First-principles data

* YNiGe2 (Cmcm, orthorhombic), (100) facet, 4.0 Å film: r2SCAN+rVV10 (remark: doubtful: it includes the strain energy of another functional's geometry) specific surface energy 1.46 J/m²
* Sc5Al3 (P4/mmm, tetragonal), (110) facet, 8.8 Å film: r2SCAN specific surface energy 1.33 J/m²
* ScTiO (P4/nmm), (110) surface, 4.4 Å film: HSE06 (remark: doubtful: it includes the strain energy of another functional's geometry) specific surface energy 1.32 J/m²
* NiSnSb (Pmn21, orthorhombic), (010) facet, 10.9 Å film: LDA (remark: doubtful: it includes the strain energy of another functional's geometry) specific surface energy 1.46 J/m²
* Mg3Ag2Ga9 (C2/m, monoclinic), (100) facet, 12.0 Å film: MACE-MPA-0 (machine-learned potential) specific surface energy 0.60 J/m²
* Au3Ag8 (C2/m, monoclinic), (100) facet, 8.7 Å film: PBEsol specific surface energy 1.23 J/m²
* Eu2RuH6 (Fm-3m), (110) surface, 7.8 Å film: r2SCAN (remark: doubtful: it includes the strain energy of another functional's geometry) specific surface energy 0.83 J/m²
* full-Heusler HfNi2Sn (Fm-3m), (110) surface, 6.6 Å film: PBEsol specific surface energy 1.72 J/m²
* ordered AlP0.6As0.4 (Cm, monoclinic), (010) facet, 7.8 Å film: mBEEF (remark: doubtful: it includes the strain energy of another functional's geometry) specific surface energy 0.91 J/m²
* Ti2VMoC4 (R3m), (11-20) surface, 6.0 Å film: MACE-MPA-0 (machine-learned potential) specific surface energy 2.72 J/m²
* La2Cu2Ga (P4/mbm, tetragonal), (101) facet, 3.5 Å film: r2SCAN specific surface energy 1.05 J/m²
* strontium selenate (SrSeO4) (I41/a, tetragonal), (001) facet, 6.1 Å film: HSE06 specific surface energy 0.38 J/m²
* ordered In0.5Al0.5As0.5Sb0.5 (P3m1, trigonal), (11-20) facet, 8.6 Å film: PBEsol specific surface energy 0.44 J/m²
* Sr2CuSi (R3m), (11-20) surface, 8.3 Å film: r2SCAN specific surface energy 0.71 J/m²
* Sc4ZrRu5 (P4/mmm, tetragonal), (110) facet, 6.8 Å film: r2SCAN+SOC (remark: doubtful: it includes the strain energy of another functional's geometry) specific surface energy 2.21 J/m²
* WInO4 (Cmmm, orthorhombic), (010) facet, 3.5 Å film: HSEsol (remark: doubtful: it includes the strain energy of another functional's geometry) specific surface energy 0.89 J/m²